A La substitutional on Zr paired with a Ti substitutional on Zr in m-ZrO2 (charge -2, spin 1/2, about C1 symmetry, nucleus: Zr with 7 O at 2.05 to 2.32 Å, 3.55 Å from the atom with the most spin) was studied in PBEsol on HSE06 geometries (remark: not checked against measurements), where its ⁹¹Zr quadrupole coupling constant C_Q equals -29.7 MHz.

A Ru atom (in O2Ru; bonded to 2 O, and to 3 Si of the surface) of reacted RuO4 (split into ORu (on Si) and 3 × O (on Si)) on NH2/H-terminated Si(100)-(2×1) (one of each per dimer, all NH2 on the same side of the dimer row) (coverage = 0.85/nm2) was studied in r2SCAN on r2SCAN+rVV10 geometries (remark: other products may be lower), where its Ru Bader charge (ground state) equals -0.20 e.